Calculated properties

formula & symmetry & system & functional & remark & isotropic ¹⁷⁷Hf hyperfine coupling a [MHz] & axial ¹⁷⁷Hf hyperfine coupling b (A∥ = a + 2b) [MHz] \\
\hline
monoclinic HfO2 & P21/c & Os on Hf's site, charge -3, spin 1/2, about C1 symmetry, nucleus: Hf with 7 O at 2.05 to 2.21 Å, 3.52 Å from the atom with the most spin, mean of 2 alike & DD-PBE0 on HSE06 geometries & hardly checked against measurements for such a metal; this charge is never the stable one; the isotropic part lacks core polarization & 9.41 & 0.62 \\